Calculated properties

Q: What does r2SCAN molecular dynamics give for the recoil ejection of Ge from the surface of pristine Si0.5Ge0.5(100) in the p(2×2) asymmetric-dimer configuration (kick along the outward normal to the Ge atom, which has 2 Ge-Ge and 1 Ge-Si bonds to the surface and is outermost, 1.22 nm² cell at 0 K, one trajectory after a recoil of 7.518 eV)?
A: The kinetic energy of the Ge along the normal (at 13.26 fs) is 6.69 eV, the kinetic energy of the Ge along the normal (at 24.39 fs) is 5.35 eV, the kinetic energy of the Ge along the normal (at 39.78 fs) is 3.73 eV, the kinetic energy of the Ge along the normal (at 58.18 fs) is 2.58 eV, the kinetic energy of the Ge along the normal (at 75.94 fs) is 1.93 eV and the kinetic energy of the Ge along the normal (at 99.55 fs) is 1.35 eV.